First-principles data

Crystal; Space group; Case; Functional; Remark; Largest screened d-shell local moment in the paramagnetic phase [Bohr magnetons]; Largest unscreened (instantaneous) d-shell local moment [Bohr magnetons]
Ti5Te4; I4/m, #87; point defect Co_Ti (12-fold site), with 10% cobalt; PBEsol+DMFT; doubtful: the cells may differ in a second way, such as a distortion that only some of them made, so their differences needn't come from the stated change; 1.286; 1.714
ordered Zr0.75Ti0.25N; I4/mmm, #139; point defect Hf_Zr (site 1 of 2), with 16.7% hafnium; PBEsol+DMFT; -; 0.155; 1.455